Computed values

Crystal & System & Theory & Remark & Result \\
\hline
3R-InSe & arsenic at the selenium position (As$_{Se}$), Wyckoff 3a site with 3 In neighbours, mean distance 2.65 Å, chemical potentials set to the elemental phases & rev-vdW-DF2 with HSE06 band edges & not checked against measurements & E$_{form}$ (E$_F$ at midgap) 1.24 eV; most stable charge state with the Fermi level at midgap -1 e \\
InP & vacant indium site (Va$_{In}$), charge -1, spin 1, about C2v symmetry, nucleus: In with 4 P at 2.53 to 2.59 Å, 4.86 Å from the atom with the most spin, mean of 4 alike & HSE06 hybrid DFT & a lower, rearranged state exists; the ground state is unsure; the isotropic part lacks core polarization & smallest-magnitude principal component of the indium-115 hyperfine interaction 11.6 MHz; principal ¹¹⁵In hyperfine coupling constant of intermediate magnitude 11.8 MHz; ¹¹⁵In HFC tensor principal value of greatest magnitude 17.2 MHz \\
glassy InGaZnO$_4$ & O vacancy (charge +1; the missing O was bonded to 1 In, 1 Ga and 2 Zn; nearest metals Ga at 1.9 Å, Zn at 2.3 Å, In at 2.4 Å, Zn at 2.4 Å and In at 3.6 Å) & LAK on r2SCAN geometries & not checked against measurements; a learned potential made the glass; it may ionize in a larger cell; this form is never the stable one in HSE06 & square root of the second central moment of the full EPR spectrum due to In, Ga and H hyperfine interactions 102.1 mT; standard deviation σ of the entire In, Ga and H hyperfine pattern in ESR after removing the nucleus with the largest contribution 16.6 mT; PR_spin (fraction of cell, ≈170 atoms) 0.032 \\
coherently strained Al on Ir(100) & 1 monolayer & r2SCAN+rVV10 & - & work function Φ 4.94 eV; nearest-neighbour distance between first-layer atoms and substrate Ir atoms 2.59 angstrom; Bader partial charge per atom in the first layer 1.48 e; unsigned Hirshfeld spin moment per atom in the outermost layer 0.00 Bohr magnetons \\
hexagonal 2H-WSe$_2$ (P63/mmc) with W sites 2% occupied by V (3.2×10²⁰ dopants/cm³) & bulk layered material, ordered neutral dopants, lattice constants fixed at pristine r2SCAN+rVV10 values, SOC neglected & LAK on r2SCAN+rVV10 geometries & not checked against measurements & Fermi velocity relative to that of the undoped band, corrected for supercell zone folding 0.94; spectral weight of the band crossing E$_F$ after unfolding 76 %; site-projected band weight on V (Fermi surface) 11 %; pre-doping band weight on the replaced atom at E$_F$ 1.4 % \\
α-quartz SiO$_2$(0001), 9.7 geminal silanols/nm², after 0.7 OH/nm² were exchanged for F & in-plane supercell area: 1.44 nm2 & r2SCAN+rVV10 & - & mean Bader charge per added fluorine atom bonded to 1 Si -0.87 e; ⟨d(F–Si)⟩ for added F bonded to 1 Si 1.591 angstrom \\
dissociation of adsorbed CH$_3$NH$_2$ into adsorbed CH$_2$NH$_2$ and H on the N/Ti-terminated TiN(100) surface & - & r2SCAN+rVV10//rev-vdW-DF2 & the same calculation in rev-vdW-DF2 missed its lab check & forward activation barrier from the adsorbed reactant 1.56 eV; transition-state energy referenced to the vapor-phase reactant 0.45 eV \\
zinc-blende Ge$_{0.5}$Si$_{0.5}$ & sodium at the silicon position (Na$_{Si}$) & DD-RSH-CAM & a further charge may be stable & max. stable charge state q 1 e; lowest stable charge state -2 e \\
GaP & germanium at the phosphorus position (Ge$_{P}$), q = -1, defect density 1×10²⁰ cm⁻³, RTA at 300 K, without phonon-carrier scattering & r2SCAN + T-matrix and Boltzmann transport & this method missed its lab check on dopants that give free carriers; the defect's scattering is probably a little low & phonon frequency at 50% thermal conductivity accumulation 1.8 THz; phonon mean free path at 50% cumulative thermal conductivity 650 nm \\
aqueous cleavage of the Si-N bond of Si(OSi(OH)3)(OH)2-NHSiH3 (a cluster model of nitride with silica on it) by water & model with 3 extra explicit waters, reacting associatively in pure water & ωB97M-V/SMD//B3LYP-D4 & this method missed its lab check; ωB97M-V's Si-N barriers are far below those from measured etch rates & contribution of the gas-phase electronic energy to Δ‡G at T = 25 °C 1.4 kJ/mol; implicit-solvent correction to the activation free energy at 25 °C 3.5 kJ/mol; zero-point component ΔE$_{ZPE}$ of the Gibbs activation energy at 25 °C 16.8 kJ/mol; thermal enthalpy term in the activation free energy at 25 °C -5.4 kJ/mol; entropic component of the activation free energy (−TΔS, 25 °C) 58.0 kJ/mol \\
clean tungsten (110) surface & reaction [C6H13S]* + Mo(CO)6 → [C6H13S]Mo(CO)5* + CO at a full inhibitor layer of hexanethiol (bound by HexSH → C6H13S* + ½ H2; 6.1 per nm²), less one molecule per cell,, A = 1.48 nm², P = 10 Pa & transition-state theory on optB88-vdW//r2SCAN+rVV10 & not checked against measurements; a lower path may exist; from a constrained structure, not a true saddle; other bonds change too; the reference layer relaxed to a lower form; the top may be a constrained point on the way into the layer; with estimated vibrations & log10 of the net turnover frequency in s⁻¹ at 150 °C, neglecting competing reactions -34.3; log10 of the net turnover frequency in s⁻¹ at 250 °C, neglecting competing reactions -27.9; log10 of the net turnover frequency in s⁻¹ at 350 °C, neglecting competing reactions -23.5 \\
gas-phase reaction SiBr(NMe2)3 → SiBr(NMe2)2 + NMe2 & - & PBE0-D3(BJ) & not checked against measurements & bond dissociation energy at 298 K (as an enthalpy) 382.1 kJ/mol; ΔS(298 K, 1 bar) for the reaction 193 J/(mol K) \\